Calculated properties

## clean tungsten (110) surface, reaction Mo(NtBu)2(NMe2)2 → Mo(NtBu)(NMe2)2* + NtBu* (Mo(NtBu)2(NMe2)2 = bis(tert-butylimido)bis(dimethylamido)molybdenum) at a full inhibitor layer of butanethiol (bound by BuSH → C4H9S* + ½ H2; 6.1 per nm²), 1.48 nm² cell, gas at 10 Pa
transition-state theory on optB88-vdW//r2SCAN+rVV10 results
remark: not checked against measurements; a surface atom is drawn up, over an unknown barrier; from a constrained structure, not a true saddle; the final products' energy is unknown; the top may be a constrained point on the way into the layer; with estimated vibrations
log10 of the net turnover frequency in s⁻¹ at 150 °C, neglecting competing reactions: -106.2
log10 of the net turnover frequency in s⁻¹ at 250 °C, neglecting competing reactions: -87.2
log10 of the net turnover frequency in s⁻¹ at 350 °C, neglecting competing reactions: -74.2

## amorphous SiO2 with 4.1×10¹⁴ OH/cm², tricarbonyl(trimethylenemethane)ruthenium adsorbed on a full inhibitor layer of phenylphosphonic acid (bound by PhPO3H2 + OH* → PC6H6O3* + H2O; 3.4 per nm²), 1.45 nm² cell
r2SCAN+rVV10 results
remark: not checked against measurements; one patch of a glass that a learned potential made; the slab has a lower form
energy change on adsorption of the intact molecule (negative if bound): -0.58 eV

## amorphous Si3N4 with 4.3 NH2 and 4.3 NH per 100 Å² of surface, reaction N-H* + CCTBA → N-Co2(CO)6(C6H10·H)* (with further changes of bonds; CCTBA = dicobalt hexacarbonyl tert-butylacetylene), 1.16 nm² cell, gas at 10 Pa
transition-state theory on rev-vdW-DF2//r2SCAN+rVV10 results
remark: this method missed its lab check on sticking probabilities; a higher saddle may lie on the way; a lower path may exist; a lower, reacted state exists; its edge-sharing tetrahedra may be unusually reactive; one patch of a glass that a learned potential made; other bonds change too; the product can fall back, so it assumes a further step that takes 1 s; the slab has a lower form; with estimated vibrations
log10 of the net turnover frequency in s⁻¹ at 150 °C, neglecting competing reactions: -17.5
log10 of the net turnover frequency in s⁻¹ at 250 °C, neglecting competing reactions: -14.3
log10 of the net turnover frequency in s⁻¹ at 350 °C, neglecting competing reactions: -12.8
log10 of the net turnover frequency in s⁻¹ at 450 °C, neglecting competing reactions: -12.8

## Si(100)-(2×1), with one H on each dimer atom, carrying the product of Mo(PhEt)2 → Mo(PhEt)* + PhEt (with further changes of bonds), reaction MoH2(PhEt)* + H2 → MoH2(H2)* + PhEt, 1.18 nm² cell, gas at 10 Pa
transition-state theory on optB88-vdW//r2SCAN+rVV10 results
remark: not checked against measurements; a lower path may exist; a structure isn't fully relaxed; the adsorbed product is no minimum; the precursor's own reaction is doubtful; the products lie above the transition state
log10 of the net turnover frequency in s⁻¹ at 150 °C, neglecting competing reactions: -25.0
log10 of the net turnover frequency in s⁻¹ at 250 °C, neglecting competing reactions: -18.6
log10 of the net turnover frequency in s⁻¹ at 350 °C, neglecting competing reactions: -14.2
log10 of the net turnover frequency in s⁻¹ at 450 °C, neglecting competing reactions: -11.1

## bare TiN(100) surface, reaction Ru(tmm)(CO)3 → Ru(tmm)(CO)2* + CO* (Ru(tmm)(CO)3 = tricarbonyl(trimethylenemethane)ruthenium) at a full inhibitor layer of butanoic acid (bound by nPrCOOH → C4H7O2* + ½ H2; 5.6 per nm²), less one molecule per cell,, 1.78 nm² cell, gas at 10 Pa
transition-state theory on r2SCAN+rVV10 results
remark: not checked against measurements; a higher saddle may lie on the way; from a constrained structure, not a true saddle; with estimated vibrations
log10 of the reaction probability at 250 °C: -26.3

## clean molybdenum (110) surface, reaction C4H10N* → C4H9* + HN* at a full inhibitor layer of butylamine (bound by BuNH2 → C4H10N* + ½ H2; 5.9 per nm²), 1.54 nm² cell
transition-state theory on optB88-vdW//r2SCAN+rVV10 results
remark: r2SCAN+rVV10 missed its lab check on layers' densities and losses; the products may lie far above their lowest places; the top and products are at different molecules of the layer; with estimated vibrations
common logarithm of the rate coefficient for the reverse process (per second) at 250 °C: -2.7

## clean ruthenium (10-10) surface, bis(ethylcyclopentadienyl)ruthenium adsorbed on a full inhibitor layer of (dimethylamino)trimethylsilane (bound by SiMe3(NMe2) → SiC5H14N* + ½ H2; 2.2 per nm²), 0.92 nm² cell
r2SCAN+rVV10 results
remark: its electronic state is in doubt; r2SCAN+rVV10's magnetism here may be an artefact
nearest molecule-to-inhibitor H-H distance: 2.21 Å
height of the precursor's Ru relative to the undisturbed layer's topmost non-H atom: 0.3 Å
net Bader charge on the adsorbed molecule: -0.01 e

## bare Cu(111), (tert-butylimido)tris(dimethylamido)tantalum adsorbed on a full inhibitor layer of butanethiol (bound by BuSH → C4H9S* + ½ H2; 6.1 per nm²), less one molecule per cell,, 1.48 nm² cell, gas at 10 Pa
transition-state theory on r2SCAN+rVV10 results
remark: not checked against measurements; with estimated vibrations
log10 θ_eq of the intact molecule at 250 °C, neglecting reactions: -10.4

## 4H-SiC(0001) surface with each outermost Si atom capped by a single H, reaction Si-H* + HfCp(NMe2)3 → Si-Hf(C5H5)(NMe2)2* + HNMe2 (HfCp(NMe2)3 = (cyclopentadienyl)tris(dimethylamido)hafnium), 0.98 nm² cell
ωB97M-V//r2SCAN+rVV10 results
remark: r2SCAN+rVV10 missed its lab check on barriers; from a constrained structure, not a true saddle; on the hexagonally stacked one of this polytype's two terraces
activation energy from the adsorbed state: 1.78 eV
E_TS − E(separated reactants): 1.01 eV

## amorphous HfO2 with 6.7×10¹⁴ OH/cm², tetrakis(dimethylamido)hafnium adsorbed on a full inhibitor layer of p-toluidine (bound by toluidine + OH* → C7H8N* + H2O; 4.2 per nm²), less one molecule per cell,, 1.19 nm² cell, gas at 10 Pa
transition-state theory on HSE06-D3(BJ)//r2SCAN+rVV10 results
remark: not checked against measurements; one patch of a glass that a learned potential made; with estimated vibrations
log10 θ_eq of the intact molecule at 250 °C, neglecting reactions: -7.3

## wurtzite-phase ZnO(0001) hydroxylated to a coverage of 5.6 bridge-bonded OH per nm², MoO2Cl2 adsorbed on a full inhibitor layer of aniline (bound by aniline + OH* → C6H6N* + H2O; 4.9 per nm²), 1.44 nm² cell
r2SCAN+rVV10 results
remark: not checked against measurements; the polar slab has an unscreened field
energy change on adsorption of the intact molecule (negative if bound): -0.38 eV

## amorphous Al2O3 with 7.2×10¹⁴ OH/cm², reaction [C2H3O2]* + MoO2(acac)2 → acac* + [C2H3O2]MoO2(acac)* (MoO2(acac)2 = bis(acetylacetonato)dioxomolybdenum) at a full inhibitor layer of acetic acid (bound by AcOH + OH* → C2H3O2* + H2O; 5.4 per nm²), 1.11 nm² cell, gas at 10 Pa
transition-state theory on HSE06-D3(BJ)//r2SCAN+rVV10 results
remark: not checked against measurements; a higher saddle may lie on the way; crowded by its periodic images; from a constrained structure, not a true saddle; one patch of a glass that a learned potential made; the product can fall back, so it assumes a further step that takes 1 s; the reference layer relaxed to a lower form; the slab has a lower form; with estimated vibrations
log10 of the net turnover frequency in s⁻¹ at 150 °C, neglecting competing reactions: -33.4
log10 of the net turnover frequency in s⁻¹ at 250 °C, neglecting competing reactions: -27.9
log10 of the net turnover frequency in s⁻¹ at 350 °C, neglecting competing reactions: -24.1

## bare cubic TaN(100), distorted, reaction MoCl5 → MoCl4* + Cl* at a full inhibitor layer of 3-hexyne (bound by hexyne → C6H9* + ½ H2; 3.2 per nm²), 1.54 nm² cell
rev-vdW-DF2//r2SCAN+rVV10 results
remark: not checked against measurements; its electronic state is in doubt; the ideal slab's distortion is peculiar to this cell; the inhibitors move aside, over an unknown barrier
energy change of reaction from isolated reactants to adsorbed products: 0.45 eV

## bare C54-TiSi2(001), reaction C2H5O* + H2 → EtOH + H* at a full inhibitor layer of ethanol (bound by EtOH → C2H5O* + H*; 5.1 per nm²), 1.57 nm² cell
r2SCAN+rVV10 results
remark: the reference surface relaxed to a lower form; the slab has a lower form; the surface rearranged as it relaxed
d_TS(H–O) of the bond formed in the reaction: 1.40 Å
H-H separation in the transition state, bond broken in the reaction: 0.88 Å
d_TS(O–Ti) of the bond cleaved in the reaction: 1.96 Å
lower bound on the magnitude of the imaginary vibrational frequency at the transition state: 720 cm^-1
ZPE correction to the transition-state energy, relative to the separated reactants: 0.09 eV

## bare Mo(110) versus hydroxylated hexagonal La2O3(0001), with 10.0 OH per nm², initial uptake of MoO2Cl2 with no inhibitor, precursor at 10 Pa
transition-state theory on r2SCAN+rVV10 (no better than guessing on published processes) results
remark: this method missed its lab check on sticking probabilities; first steps on ideal surfaces, not a film's selectivity; the slab has a lower form; this approach missed its lab check on selectivity; uptake on La2O3 may be too high; uptake on Mo(110) may be too high
log10(R_Mo(110)/R_La2O3) for uptake at 250 °C: 0.0
log10(R_Mo(110)/R_La2O3) for uptake at 400 °C: 0.0
log10(R_Mo(110)/R_La2O3) for uptake at 550 °C: 0.5

## wurtzite CoO(0001) with 5.7 bridging OH per nm² (a model of cobalt's native oxide), reaction MoCl5 → MoCl4* + Cl* at a full inhibitor layer of butylphosphonic acid (bound by BuPO3H2 → PC4H10O3* + H*; 2.8 per nm²), less one molecule per cell,, 1.40 nm² cell
optB88-vdW//r2SCAN+rVV10 results
remark: not checked against measurements; a surface atom is drawn up, over an unknown barrier; in the adsorbed product the ligand only bridges to the surface; this method nearly closes the oxide's gap
energy change of reaction from isolated reactants to adsorbed products: -2.52 eV

## clean cobalt (0001) surface, reaction CoCp2 → C10H9Co* + H* (by C-H scission; CoCp2 = bis(cyclopentadienyl)cobalt) at a full inhibitor layer of acetic acid (bound by AcOH → C2H3O2* + ½ H2; 6.8 per nm²), 1.47 nm² cell
rev-vdW-DF2//r2SCAN+rVV10 results
remark: not checked against measurements; the inhibitors move aside, over an unknown barrier
energy change of reaction from isolated reactants to adsorbed products: 1.80 eV

## disordered RuO2/Ru(0001) with 3.8 OH nm⁻², a stand-in for ruthenium's native oxide, 3-hexyne adsorbed, 1.57 nm² cell, gas at 10 Pa
transition-state theory on rev-vdW-DF2//r2SCAN+rVV10 results
remark: not checked against measurements; its electronic state is in doubt; one patch of a glass that a learned potential made
log10 θ_eq of the intact molecule at 250 °C, neglecting reactions: -5.7

## hydroxylated rutile SnO2(110) carrying 4.7 terminal OH per nm² and 4.7 bridging OH per nm², reaction O-[C3H9Si]* + MoCl5 → O-MoCl4* + [C3H9Si]Cl at a full inhibitor layer of (dimethylamino)trimethylsilane (bound by SiMe3(NMe2) + H* → SiC3H9* + C2H7N; 2.3 per nm²), less one molecule per cell,, 1.29 nm² cell
optB88-vdW//r2SCAN+rVV10 results
remark: not checked against measurements; a higher saddle may lie on the way; an unconfirmed saddle; sensitive to the slab's thickness
E_TS − E(separated reactants): 2.26 eV
activation energy from the adsorbed state: 3.71 eV

## bare NiAl(110) surface, reaction [C6H6N]* + Ru(EtCp)2 → EtCp* + [C6H6N]Ru(EtCp) (Ru(EtCp)2 = bis(ethylcyclopentadienyl)ruthenium) at a full inhibitor layer of aniline (bound by aniline → C6H6N* + ½ H2; 4.3 per nm²), 0.92 nm² cell
optB88-vdW//r2SCAN+rVV10 results
remark: not checked against measurements; a structure isn't fully relaxed; a surface atom is drawn up, over an unknown barrier; from a constrained structure, not a true saddle
E_TS − E(separated reactants): 4.14 eV
activation energy from the adsorbed state: 5.16 eV

## amorphous MoO3, OH coverage 4.1 nm⁻² (native MoOx model), H2O adsorbed on a full inhibitor layer of 3-hexyne (bound by hexyne + H* → C6H11*; 2.7 per nm²), 1.46 nm² cell, gas at 10 Pa
transition-state theory on rev-vdW-DF2//r2SCAN+rVV10 results
remark: r2SCAN+rVV10 missed its lab check on layers' densities and losses; one patch of a glass that a learned potential made
log10 θ_eq of the intact molecule at 250 °C, neglecting reactions: -5.1

## bare TiC(100) surface, bis(ethylcyclopentadienyl)ruthenium adsorbed on a full inhibitor layer of butanethiol (bound by BuSH → C4H9S* + H*; 2.5 per nm²), 1.21 nm² cell
transition-state theory on r2SCAN+rVV10 results
remark: not checked against measurements; with estimated vibrations
activation energy of non-dissociative desorption at 250 °C (Arrhenius): 0.92 eV
log10 of the pre-exponential factor for molecular desorption in s⁻¹ at 250 °C: 18.2
log10 of the molecular desorption rate constant in s⁻¹ at 150 °C: 7.3
log10 of the molecular desorption rate constant in s⁻¹ at 250 °C: 9.4
log10 of the molecular desorption rate constant in s⁻¹ at 350 °C: 10.8

## uncovered Cu(111) compared with a SiOCH surrogate, methylated amorphous SiO2 carrying 2.8 Si-bound CH3 and 1.4 OH per nm², initial uptake of (cyclopentadienyl)trimethoxohafnium with no inhibitor, precursor at 10 Pa
transition-state theory on r2SCAN+rVV10 (no better than guessing on published processes) results
remark: this method missed its lab check on sticking probabilities; first steps on ideal surfaces, not a film's selectivity; one patch of a glass that a learned potential made; the slab may have a lower form; this approach missed its lab check on selectivity
log10(R_Cu(111)/R_SiOCH) for uptake at 150 °C: -1.1

## amorphous InGaZnO4 with 6.9×10¹⁴ OH/cm², reaction Hf(NEtMe)4 → Hf(NEtMe)3* + NEtMe* (Hf(NEtMe)4 = tetrakis(ethylmethylamido)hafnium), 2.33 nm² cell, gas at 10 Pa
transition-state theory on optB88-vdW//r2SCAN+rVV10 results
remark: r2SCAN+rVV10 missed its lab check on sticking probabilities; a higher saddle may lie on the way; a lower path may exist; includes a rearrangement of the surface; one patch of a glass that a learned potential made; the adsorbed molecule has a nearly broken bond; the slab has a lower form; with estimated vibrations
log k (base 10, k in s⁻¹) for the surface reaction from the adsorbed state at 250 °C: 1.2